Computed values

HSE12s run on BrCl3Cs2I2Ta in Fmm2, No. 42 (remark: doubtful: a missing or small moment may come from starting with too little spin, or none) finished: DOS near EF (about ±0.4 eV) = 0.330 states/eV per atom
optB88-vdW run on N4Ta2TiW in P3m1, No. 156, antimony substitutional on tantalum (site 2 of 2), 25% Sb doping finished: DOS near EF (about ±0.4 eV) = 0.303 states/eV per atom
HSE06 run on AuPt6Sn in P4/mmm, No. 123, copper substitutional on gold, 1 of 4 replaced finished: DOS near EF (about ±0.4 eV) = 0.689 states/eV per atom
HSEsol run on Fe11Si5 in Pm-3m, No. 221, molybdenum substitutional on iron (next to 3 Fe and 5 Si), 1 of 22 replaced finished: DOS near EF (about ±0.4 eV) = 0.345 states/eV per atom, spin polarization ratio near the Fermi energy = -36.16 %, net magnetic moment of the simulation cell (spin only) = 51.16 Bohr magnetons, maximum spin magnetic moment on a single atom = 2.978 Bohr magnetons
PBEsol run on ordered Nb0.6Ta0.4N in Cm, No. 8 finished: DOS near EF (about ±0.4 eV) = 0.135 states/eV per atom
HSE06 run on AgBaGaMg2 in I4mm, No. 107, neutral antisite silver on the gallium sublattice, periodic cell with 25 atoms finished: DOS near EF (about ±0.4 eV) = 0.550 states/eV per atom
r2SCAN run on Al4N2PAs in P3m1, neutral Li interstitial, 32-atom cell finished: DOS near EF (about ±0.4 eV) = 0.124 states/eV per atom
r2SCAN run on RhSn in P-3m1, No. 164, copper substitutional on rhodium, 1 of 18 replaced finished: DOS near EF (about ±0.4 eV) = 0.395 states/eV per atom
rev-vdW-DF2 run on Si5Sn in Cmc21, No. 36 finished: DOS near EF (about ±0.4 eV) = 0.073 states/eV per atom
BEEF-vdW run on Co2ZnZr in P4/mmm, No. 123 finished: DOS near EF (about ±0.4 eV) = 0.347 states/eV per atom
HSE06 run on D0c AlPt3, antimony substitutional on platinum (site 1 of 2), 1 of 24 replaced finished: DOS near EF (about ±0.4 eV) = 0.313 states/eV per atom
r2SCAN run on CaMgY2 in P4mm, No. 99 finished: DOS near EF (about ±0.4 eV) = 1.286 states/eV per atom
PBEsol run on TiCuAl2 in R-3m, Zn substituting for Cu (next to 6 Cu and 6 Ti), 1 in 8 (remark: doubtful: the average over energy may be far from the value at the Fermi level itself, and can even change the other way) finished: DOS near EF (about ±0.4 eV) = 0.738 states/eV per atom
r²SCAN+SOC run on CuGaMg4 in C2/c, No. 15 finished: DOS near EF (about ±0.4 eV) = 0.366 states/eV per atom
r2SCAN run on CuHfPd2 in P4/mmm, No. 123 finished: DOS near EF (about ±0.4 eV) = 0.299 states/eV per atom
v2-sregTM run on PSeYZr in R3m, No. 160, neutral interstitial selenium, periodic cell with 28 atoms finished: DOS near EF (about ±0.4 eV) = 0.355 states/eV per atom
PBEsol run on Mg3LaRh8 in Cm, neutral Mg-on-Rh antisite (site 2 of 4), 36-atom cell finished: DOS near EF (about ±0.4 eV) = 0.845 states/eV per atom
OFR2 run on ZrTiCSe in P-6m2, neutral Se vacancy (next to 6 Zr), 32-atom cell finished: DOS near EF (about ±0.4 eV) = 0.359 states/eV per atom
r²SCAN+SOC run on TaW in P-1, No. 2 finished: DOS near EF (about ±0.4 eV) = 0.703 states/eV per atom
PBEsol run on Ba6FO5 in C2/m, No. 12, arsenic substitutional on oxygen (site 2 of 3), 1 of 15 replaced finished: DOS near EF (about ±0.4 eV) = 0.156 states/eV per atom
rVV10 run on Ta2WVS8 in P3m1 finished: DOS near EF (about ±0.4 eV) = 0.447 states/eV per atom, spin polarization ratio near the Fermi energy = -11.09 %, maximum spin magnetic moment on a single atom = 0.860 Bohr magnetons
PBEsol run on Sb3Sc10Sn3 in P31m, No. 157, indium substitutional on antimony, 1 of 9 replaced finished: DOS near EF (about ±0.4 eV) = 0.828 states/eV per atom
r²SCAN-L run on CuSb in P21/m, No. 11 finished: DOS near EF (about ±0.4 eV) = 0.419 states/eV per atom
PBEsol run on Ru2VZn in Fm-3m, No. 225, neutral antisite ruthenium on the zinc sublattice, periodic cell with 32 atoms finished: DOS near EF (about ±0.4 eV) = 0.770 states/eV per atom, spin polarization ratio near the Fermi energy = -0.74 %, net magnetic moment of the simulation cell (spin only) = 1.208 Bohr magnetons, maximum spin magnetic moment on a single atom = 0.547 Bohr magnetons
SOGGA11 run on CoMn2Ni8Pt in P2/m, No. 10, aluminum substitutional on nickel (site 2 of 5), 12.5% Al doping finished: DOS near EF (about ±0.4 eV) = 1.335 states/eV per atom, spin polarization ratio near the Fermi energy = -1.40 %, net magnetic moment of the simulation cell (spin only) = 9.918 Bohr magnetons, maximum spin magnetic moment on a single atom = 2.950 Bohr magnetons
TM run on HfLaP2 in R-3m, No. 166, neutral boron interstitial, periodic cell with 28 atoms finished: DOS near EF (about ±0.4 eV) = 0.364 states/eV per atom
PBEsol run on GeLa2Rh3 in R-3m, No. 166, neutral antisite rhodium on the germanium sublattice, periodic cell with 24 atoms finished: DOS near EF (about ±0.4 eV) = 0.519 states/eV per atom
PBEsol run on Cu2InPd3 in C2/m, No. 12, tin substitutional on indium, 1 of 6 replaced finished: DOS near EF (about ±0.4 eV) = 0.306 states/eV per atom
r2SCAN run on Pt2Si in P31m, No. 157, tin substitutional on platinum (11-fold site), 1 of 18 replaced finished: DOS near EF (about ±0.4 eV) = 0.244 states/eV per atom
r²SCAN+SOC run on Al3PtTi2 in Cmmm, No. 65, neutral aluminum vacancy (next to 4 Al, 4 Pt and 4 Ti), periodic cell with 36 atoms finished: DOS near EF (about ±0.4 eV) = 0.609 states/eV per atom
r2SCAN run on Ag3Au2Mg2Pd5 in Cm, No. 8 finished: DOS near EF (about ±0.4 eV) = 0.335 states/eV per atom, mixing enthalpy with respect to C2/m Mg2Pd5Au5 and C2/m Mg2Pd5Ag5 = -16.73 meV atom⁻¹
mBEEF run on LaPd6Sc in P4/mmm, No. 123, gold substitutional on palladium (next to 8 Pd and 4 Sc), 1 of 24 replaced finished: DOS near EF (about ±0.4 eV) = 0.413 states/eV per atom